First-principles data

ScRuCo₂C in No. 123 by LAK -> density of states within about 0.4 eV of the Fermi energy 0.374 states/eV per atom, spin polarisation near the Fermi level 6.48 %, maximum site-projected spin moment 1.361 Bohr magnetons
Y₂AgGe₂ in No. 127, silicon atom occupying a germanium lattice site, 1 in every 12 substituted by SG4 -> density of states within about 0.4 eV of the Fermi energy 0.462 states/eV per atom
Y2HfP3 in I4/mmm, neutral Y vacancy, 30-atom cell by PBEsol -> density of states within about 0.4 eV of the Fermi energy 0.210 states/eV per atom
NbVMo2 in Fm-3m, neutral Mo-on-Nb antisite, 32-atom cell by r2SCAN -> density of states within about 0.4 eV of the Fermi energy 0.692 states/eV per atom
Ga₃NPSb in No. 5 by PBEsol (remark: doubtful: it relaxed to a cell whose proportions differ from the given one's by over 8%) -> density of states within about 0.4 eV of the Fermi energy 0.202 states/eV per atom
NbNi₉Cu₂ in No. 123 by r2SCAN -> density of states within about 0.4 eV of the Fermi energy 0.915 states/eV per atom, spin polarisation near the Fermi level -52.31 %, maximum site-projected spin moment 0.690 Bohr magnetons
A15 Cr₃Pt in No. 223 by LDA -> density of states within about 0.4 eV of the Fermi energy 1.393 states/eV per atom
W₅Mo₇ in No. 10, neutral tungsten vacancy defect (site 3 of 4), supercell of 24 atoms by vdW-DF-cx -> density of states within about 0.4 eV of the Fermi energy 0.584 states/eV per atom
Zr₃NbC₂N₂ in No. 166, tungsten atom occupying a niobium lattice site, 1 in every 4 substituted by HSE06 -> density of states within about 0.4 eV of the Fermi energy 0.260 states/eV per atom
Fe₄NiGa₂ in No. 12 by r2SCAN -> density of states within about 0.4 eV of the Fermi energy 0.551 states/eV per atom, spin polarisation near the Fermi level -31.97 %, maximum site-projected spin moment 2.626 Bohr magnetons
SrFeRhAs₂ in No. 119, neutral antisite arsenic on the iron sublattice, supercell of 25 atoms by MS-B86bl -> density of states within about 0.4 eV of the Fermi energy 0.522 states/eV per atom
Mg12AuIn3 in P4/mmm by HSE06 -> density of states within about 0.4 eV of the Fermi energy 0.377 states/eV per atom
Li₂AgScBi₂ in No. 8 by r2SCAN (remark: doubtful: the average over energy may be far from the value at the Fermi level itself, and can even change the other way) -> density of states within about 0.4 eV of the Fermi energy 0.228 states/eV per atom
Ta₄GaC₃ in No. 194, silicon atom occupying a gallium lattice site, with 25% silicon by r2SCAN -> density of states within about 0.4 eV of the Fermi energy 0.312 states/eV per atom
gamma′-trinickel aluminide in No. 221, germanium atom occupying an aluminum lattice site, with 11.1% germanium by SCAN+rVV10 -> density of states within about 0.4 eV of the Fermi energy 0.591 states/eV per atom, spin polarisation near the Fermi level -46.85 %, net spin magnetization integrated over the cell 7.999 Bohr magnetons, maximum site-projected spin moment 0.337 Bohr magnetons
C15 YbCo₂, titanium atom occupying an ytterbium lattice site, with 25% titanium by BEEF-vdW (remark: doubtful; 4f moments left out) -> density of states within about 0.4 eV of the Fermi energy 1.146 states/eV per atom, spin polarisation near the Fermi level -58.71 %, net spin magnetization integrated over the cell 8.77 Bohr magnetons, maximum site-projected spin moment 1.379 Bohr magnetons
TiRh₄Al₃ in No. 123 by SOGGA -> density of states within about 0.4 eV of the Fermi energy 0.564 states/eV per atom
YbBi2O4I in P4/mmm, neutral O vacancy, 32-atom cell by TM -> density of states within about 0.4 eV of the Fermi energy 0.504 states/eV per atom
Cu₇Sn in No. 225 by r2SCAN+SOC (remark: doubtful) -> density of states within about 0.4 eV of the Fermi energy 0.292 states/eV per atom
Ta₂Nb₂TiC₅ in No. 160, hafnium atom occupying a niobium lattice site (site 2 of 2), 1 in every 8 substituted by r2SCAN -> density of states within about 0.4 eV of the Fermi energy 0.308 states/eV per atom
Hf2Ni2Si3 in P21/m, neutral Si vacancy (6-fold site), 28-atom cell by r2SCAN -> density of states within about 0.4 eV of the Fermi energy 0.416 states/eV per atom
Ti₃Co₃Pt₂Al₂ in No. 12 by PBEsol -> density of states within about 0.4 eV of the Fermi energy 0.847 states/eV per atom, spin polarisation near the Fermi level 5.58 %, maximum site-projected spin moment 1.088 Bohr magnetons
TiTaGe in I4/mmm, Nb substituting for Ta, 1 in 10 by SCAN -> density of states within about 0.4 eV of the Fermi energy 0.578 states/eV per atom
LaScAgGa in No. 216, neutral silver vacancy defect, supercell of 32 atoms by rMS-RPBEl -> density of states within about 0.4 eV of the Fermi energy 0.872 states/eV per atom
SrIrZnO5 in C2/c, Ga substituting for Zn, 1 in 4 by r2SCAN -> density of states within about 0.4 eV of the Fermi energy 0.239 states/eV per atom, spin polarisation near the Fermi level -27.99 %, net spin magnetization integrated over the cell 10.95 Bohr magnetons, maximum site-projected spin moment 1.216 Bohr magnetons
MgLa₃Bi₅ in No. 193, cadmium atom occupying a bismuth lattice site (8-fold site), 1 in every 20 substituted by LDA -> density of states within about 0.4 eV of the Fermi energy 0.543 states/eV per atom
SrMg₄La in No. 216, zinc atom occupying a magnesium lattice site, 1 in every 16 substituted by HSEsol -> density of states within about 0.4 eV of the Fermi energy 0.637 states/eV per atom
Y2Ni3TiGe4 in P-4m2, Mn substituting for Ni (8-fold site), 1 in 12 by r2SCAN -> density of states within about 0.4 eV of the Fermi energy 0.492 states/eV per atom
In₃Se₂ in No. 43, neutral antisite selenium on the indium sublattice (5-fold site), supercell of 30 atoms by r2SCAN -> density of states within about 0.4 eV of the Fermi energy 0.222 states/eV per atom
LuSi (lutetium monosilicide) in No. 11 by optPBE-vdW -> density of states within about 0.4 eV of the Fermi energy 0.473 states/eV per atom
SrAg₉Zn₃ in No. 2, neutral silver vacancy defect (12-fold site), supercell of 26 atoms by HSEsol -> density of states within about 0.4 eV of the Fermi energy 0.301 states/eV per atom
Nb2TiVO8 in Cmmm by MS0 -> density of states within about 0.4 eV of the Fermi energy 0.282 states/eV per atom, spin polarisation near the Fermi level 53.76 %, maximum site-projected spin moment 1.974 Bohr magnetons